First-principles data

| Compound | Space group | Functional | Result |
|---|---|---|---|
| TlCrGe2Cl8 | P-3 | HSE06 | calculated least direct gap 3.27 eV; calculated band gap with spin-orbit coupling 3.07 eV |
| SrVO3Cl | Pnma | HSE06 | calculated least direct gap 3.43 eV; calculated band gap with spin-orbit coupling 3.43 eV |
| Ba4SnTeI2 | P2/m | HSE06 | calculated least direct gap 0.11 eV; calculated band gap with spin-orbit coupling 0.08 eV; calculated least direct gap with spin-orbit coupling 0.08 eV |
| hydrohalite (NaCl·2H2O) | - | r2SCAN+rVV10 | calculated least direct gap 5.71 eV |